DFT results

Task: estimate the DD-PBE0 on HSE06 geometries result for substitutional Sn on the Hf site adjacent to substitutional C on the O site in baddeleyite-type HfO2 (charge +1, spin 1/2, on the O site with 3 Hf at a mean 2.08 Å, about C1 symmetry, nucleus: O with 4 Hf at 2.11 to 2.25 Å, 2.7 Å from the atom with the most spin) (remark: this charge is never the stable one).
Answer: ¹⁷O isotropic hyperfine coupling constant -9.50 MHz, axial component of the ¹⁷O hyperfine tensor, (A∥ − A_iso)/2 -2.95 MHz, eQV_zz/h at the ¹⁷O nucleus -0.79 MHz and Voronoi spin population of the atom 0.020 electrons

Task: estimate the rev-vdW-DF2 result for the surface reaction Si3H8_ad → SiH3SiHSiH3_ad + H_ad on Si-terminated NbSi2(10-12) in the presence of 9.1 coadsorbed Cl per nm² (lateral cell area: 1.53 nm²) (remark: this method missed its lab check on clean surfaces' barriers; the surface itself rearranges; an adsorbed state may be short-lived; it may split as it lands; the layer has a lower arrangement that the search missed; the barrier may be too high, as the path starts above the reactants' lowest state; the layer rearranges into a higher form than its reference, and a lower one may exist; the search may have missed a lower arrangement of the layer; may include a further rebuilding of the surface).
Answer: reaction barrier measured from the adsorbed reactant 2.13 eV

Task: estimate the rev-vdW-DF2 result for the transition state for diffusion of F into the Co/Si-terminated CoSi2(110) surface (the most weakly bound atom of an adsorbed layer of 4.9 F atoms/nm² (4 per cell), with the others left on the surface, between its most stable site up to 2.15 Å deep and that 2.15 to 4.3 Å deep).
Answer: F vibrational frequency (lower of two transverse modes, frozen lattice) 135 cm-1 and higher of the two F vibrational frequencies perpendicular to the path (host atoms fixed) 327 cm-1

Q: What does PBEsol ΔSCF on r2SCAN+rVV10 geometries give for a C atom (in C8H21HfN2; bonded to 2 H, N and C; C-N 1.46 Å, C-C 1.53 Å; one of 3 alike) of the adsorbed product of the step O-Hf(NEt2)3* → O-HfH(NEt2)2* + EtN=CHMe (earlier: Hf(NEt2)4 binds at O-H and loses NEt2 as HNEt2) on α-cristobalite SiO2(101) with 4.9 single silanols per nm² (coverage 0.61 per nm²) (remark: not checked against measurements; the product may have lower forms)?
A: The core-level C 1s binding-energy shift (relative to C bonded to 2 H, N and C in gaseous Hf(NEt2)4, a mean over 8 such atoms) is -0.11 eV.

Task: estimate the RPBE//rev-vdW-DF2 result for the decomposition of chemisorbed or physisorbed CH3C(CH)OH to surface-bound CH3C(CH)O and H on Al/Ru-terminated RuAl(110).
Answer: reaction barrier measured from the adsorbed reactant 0.62 eV

Q: What does r2SCAN+rVV10 give for the etch step (*N)2(*NH)SiCl + H2O(g) → (*N)2(*NH)Si(OH) + HCl(g) (H2O replacing Cl) on NH2/NH-terminated β-Si3N4(0001) (6.0 NH2/nm², 6.0 NH/nm²) (1.50 nm² slab model) (remark: this method missed its lab check on barriers; the saddle may be that of another motion)?
A: The E_act (adsorbed reactants → TS) is 1.63 eV, the saddle-point energy relative to the separated-reactant asymptote is 1.19 eV and the E(TS) − E(adsorbed products) is 1.48 eV.

Task: estimate the optB88-vdW//rev-vdW-DF2 result for the reaction Si2H6* → 2 SiH3* on Si-terminated PtSi(011) (axes b < a < c) precovered with 17.7 Pt per nm² (lateral cell area: 1.58 nm²) (remark: the same calculation in rev-vdW-DF2 missed its lab check on clean surfaces' barriers; a bond is so stretched that an adsorbate may be little more than its pieces; only an estimate, as no saddle converged; a reactant or product has no intact minimum).
Answer: reverse activation energy relative to the separately adsorbed products 3.20 eV

Q: What does PBEsol ΔSCF on r2SCAN+rVV10 geometries give for a surface Zr atom (bonded to 6 O, and to N of the adsorbate; 1.5 Å below the adsorbate-free surface's top heavy atom; one of 2 alike) beside intact adsorbed HfCp(NMe2)3 on hydroxylated monoclinic ZrO2(-111), with 4.5 bridging OH per nm² (coverage 0.75 per nm²) (remark: its lab check passed, but had no case like this; partly dissociated, with a bond stretched by over 18%; at best metastable, as a reacted form is lower; a bond of the surface opens; less sure, as electrons probably drifted into a level that the hole pulls down; less sure for a transition metal in a compound)?
A: The ΔE_B(Zr 3d5/2) relative to the substrate line is -0.04 eV.

Q: What does r²SCAN give for an In atom (bonded to 4 O; to 5 O without the defect; 2.73 Å from the defect) at an O vacancy holding two H (charge +2; as one H on metal and a hydroxyl; the missing O was bonded to 2 In and 1 Ga; nearest metals Ga at 1.9 Å, In at 2.7 Å, Ga at 3.0 Å, Ga at 3.2 Å and In at 3.4 Å) in amorphous indium gallium oxide with an atomic In:Ga ratio of 1:2 (remark: such values missed their lab check, which had only other elements; a learned potential made the glass)?
A: The ¹¹⁵In C_Q is 285 MHz and the EFG asymmetry parameter η is 0.88.

Q: What does r2SCAN+rVV10//rev-vdW-DF2 give for dissociation of H from adsorbed BH2OC(CH3)(CHC(CH3)(O)), leaving BHOC(CH3)(CHC(CH3)(O))* with H* also adsorbed, at Mo(321) (remark: the same calculation in rev-vdW-DF2 missed its lab check; a lower, chelated state may have been missed)?
A: The reaction barrier measured from the adsorbed reactant is 0.21 eV.

Task: estimate the HSE result for an O atom (bonded to 3 Al at 1.74 to 2.00 Å; 5.4 Å into the amorphous Al2O3 from the interface) in a stack of Al2O3 film on the Ga-terminated GaSb(001) substrate (remark: one small model of the interface).
Answer: oxygen partial atomic charge (IAO scheme, ground state) -0.89 e

Q: What does HSE give for substitutional Ag on the Al site in AlN (spin-polarized, total moment 1 μB at charge state -1 and 0 μB at charge state -2) (remark: such values missed their lab check)?
A: The relaxation energy in charge state -1, from the equilibrium geometry of charge state -2 is 0.62 eV, the Huang–Rhys factor S for relaxation in charge state -1 from the geometry of charge state -2 is 14, the 1D effective phonon energy ħΩ, charge -1, -1/-2 CCD is 35 meV, the relaxation energy in charge state -2, from the equilibrium geometry of charge state -1 is 0.67 eV, the Huang–Rhys factor S for relaxation in charge state -2 from the geometry of charge state -1 is 17 and the 1D effective phonon energy ħΩ, charge -2, -1/-2 CCD is 32 meV.

Task: estimate the LAK on r2SCAN geometries result for a Ga atom (bonded to 4 O; 3.00 Å from the defect) at an O vacancy (charge +2; the missing O was bonded to 2 In, 1 Ga and 1 Zn; nearest metals In at 2.3 Å, Zn at 2.5 Å, Ga at 2.8 Å, In at 2.8 Å and Ga at 3.0 Å) in amorphous 1:1:2 indium-gallium-zinc oxide (remark: such values missed their lab check; a learned potential made the glass).
Answer: ⁷¹Ga quadrupolar coupling constant C_Q 13.0 MHz

Task: estimate the r2SCAN+rVV10 result for the band of the rock of SiH2 bonded to two O (mixed with the skeletal bend at SiH2 bonded to two O; one mode per cell) at the reacting site after the step O-H* + O-SiH2(NEt2)* → (O)2SiH2* + HNEt2 (earlier: SiH2(NEt2)2 binds at O-H and loses NEt2 as HNEt2) on amorphous InGaZnO4 with 6.9 OH per nm² (1.2 nm² cell) (remark: such values missed their lab check in r2SCAN+rVV10; one small patch, and a learned potential made the glass; the product may have lower forms).
Answer: harmonic vibrational frequency 689 cm-1

Task: estimate the r²SCAN result for an H atom (neighbours Zn at 1.63 Å (which has 4 O); nearest O at 2.31 and 2.48 Å; H at 1.30 Å) at two interstitial H from a split H2 (charge 0; as one H on metal and a hydroxyl; the metals nearest to either H are Zn at 1.6 Å, Zn at 2.3 Å, Zn at 2.4 Å, Zn at 2.4 Å and Zn at 2.6 Å) in amorphous In-Zn oxide (In:Zn = 1:3) (remark: such values missed their lab check, which had only other elements; a learned potential made the glass).
Answer: ²H C_Q 0.053 MHz and EFG asymmetry parameter η 0.55

Task: estimate the HSE06 on r2SCAN geometries result for an added nickel atom in amorphous SiOₓ at x = 1.5 (total charge -1, E_F halfway between the band edges, sample mean over cells with the metal at each cell's lowest-energy site) (remark: not checked against measurements; the glass is a bond-switching model).
Answer: solution energy relative to an isolated Ni atom -0.76 eV